Compound & Symmetry & System & Method & Remark & Result & experimental value \\
\hline
orthorhombic TiNbSi$_4$ & F222 & - & PET-OMAD-S (machine-learned potential) & - & bulk modulus K 149 GPa & - \\
monoclinic ordered Sn$_{0.25}$Si$_{0.25}$Ge$_{0.5}$ & Cm & - & GFN1-xTB (tight binding) & - & G$_{VRH}$ 28.91 GPa; Young's modulus E in the Hill approximation 76.59 GPa; mixing enthalpy with respect to P63mc SiGe and P63mc SnGe -46.49 meV per atom; Poisson's ratio (Hill) 0.325; calculated Vickers hardness (empirical relation) 4.366 GPa; aggregate compressional wave velocity V$_P$ 4.810 km s⁻¹ & - \\
C15 ScIr2 & Fd-3m & Mg substituting for Sc, 1 in 8 & GGA-PBE & - & lattice constant a 7.403 Å; mean distance between the dopant and its 16 nearest neighbours 3.100 Å; per-atom volume change ΔV/V$_0$ -0.134 % & - \\
Sc3Zn2InO8 & Cm & Ti substituting for Sc (site 3 of 3), 1 in 6 & GGA-PBE & doubtful: it includes the strain energy of another functional's geometry & substitutional energy 1.4 eV & - \\
WSSe & P-3m1 & sheet, 3 layers & r2SCAN+D3(BJ) & doubtful & E$_{vac}$ − E$_{CBM}$ 4.2 eV & - \\
Ta4NbC5 & R-3m & Si substituting for C (site 2 of 3), 1 in 20 & GGA-PBEsol & - & substitutional energy 3.6 eV & - \\
sodium zinc antimonide & - & (100)-oriented film, approx. thickness 11 Å, In instead of the outermost Na & WC & - & mean density of states in a window of roughly ±0.2 eV centred on E$_F$ 0.221 states/eV per atom & - \\
monoclinic ordered TiGe$_{0.5}$Si$_{1.5}$ & C2 & (100) facet, film 4.2 angstroms in thickness & GGA-PBE & - & average distance from each atom to its closest neighbor 2.468 Å; distance between the top and bottom atomic planes of the slab 2.535 Å; shortest interatomic contact 2.418 Å & - \\
SiO2 & P6322 & - & r2SCAN+rVV10 & - & electron effective mass m* 0.55 m₀ & SiO2 (amorphous): electron mass 0.5 m_e (film, tunnelling effective mass, thermally grown thin oxide, Fowler-Nordheim tunnelling) \\
orthorhombic ordered In$_{0.25}$Al$_{0.75}$Sb & Amm2 & neutral Al-on-In antisite defect (Al$_{\mathrm{In}}$), supercell size: 32 atoms & GGA-PBEsol & - & mean outward NN displacement Δr around the defect -0.114 Å; largest atomic shift in the host crystal 0.118 Å & - \\
SnGeBi2Sb2Te8 & - & sheet & GGA-PBEsol & doubtful: it includes the strain energy of another functional's geometry & mixing enthalpy ΔH$_{mix}$ with respect to SnBiSbTe$_4$ and GeBiSbTe$_4$ in the same 2D structure 3.171 meV per atom & - \\
rutile stannic oxide & - & (100) facet, film 12.1 angstroms in thickness & r²SCAN & - & E$_{vac}$ − E$_{CBM}$ 6.6 eV & SnO2 (P42/mnm): electron affinity 4.3 eV \\
rhombohedral InBP$_2$ & R3m & Zn at the In position (Zn$_{\mathrm{In}}$), 1-in-7 replacement & GGA-PBE & - & lattice constant a 3.623 Å; lattice constant c 18.91 Å; mean distance between the dopant and its 4 nearest neighbours 2.321 Å; per-atom volume change ΔV/V$_0$ -3.253 % & - \\
trigonal GaAl$_2$Sb$_3$ & P3m1 & - & r²SCAN & - & calculated largest energy gap near the Fermi level 0.843 eV; calculated occupied-unoccupied gap 0.843 eV & - \\
PdTa$_2$S$_2$Se$_4$ & - & two-dimensional (2D) nanosheet & GGA-PBEsol & doubtful & workfunction 5.4 eV & - \\
monoclinic GeSiN$_2$O & Cm & - & HSEsol & - & calculated bandgap 5.3 eV & - \\
trigonal SnSi$_5$ & P3m1 & (11-20) facet, H-capped slab of thickness 7.9 Å & r²SCAN & - & E$_{vac}$ − E$_{CBM}$ 3.4 eV & - \\
magnesium silicon nitride & - & (110)-oriented film, thickness t ≈ 10 Å (ordered-cell indices), Hg substitution at the outermost Mg sites & r²SCAN & - & ionisation energy 5.8 eV & - \\
tetragonal ordered Mg$_{0.75}$Zn$_{0.25}$O & P4/mmm & (110) facet, film 10.6 angstroms in thickness & HSEsol & - & ionisation energy 5.8 eV & - \\
triclinic ordered Hf$_{0.75}$Zr$_{0.25}$O$_2$ & P1 & - & GGA-PBEsol & - & crystal density 9.518 g/cc; average distance from each atom to its closest neighbor 2.057 Å; lattice constant a 5.012 Å; unit cell dimension b 5.034 Å; lattice constant c 5.218 Å; average bond length from Hf to its 7 closest atoms 2.134 Å & - \\
HfZrN2I2 & R3m & sheet, 3 layers & HSEsol & - & calculated minimum direct band gap 2.715 eV & - \\
monoclinic Ni$_3$IrSi$_4$ & Pm & As at the Si position (As$_{\mathrm{Si}}$) (site 4 of 4), 1-in-16 replacement & GGA-PBEsol & - & mean density of states in a window of roughly ±0.4 eV centred on E$_F$ 0.302 states/eV per atom & - \\
tetragonal barium tetrafluorostannate & P4/nmm & Bi at the Sn position (Bi$_{\mathrm{Sn}}$), 1-in-4 replacement & MACE-MPA-0+D3(BJ) (machine-learned potential) & - & substitutional energy 0.9 eV & - \\
orthorhombic TiNiGe$_2$ & Pmn2$_1$ & (100) facet, film 7.8 angstroms in thickness & GGA-PBEsol & - & γ$_{surf}$ 1.3 J m-2 & - \\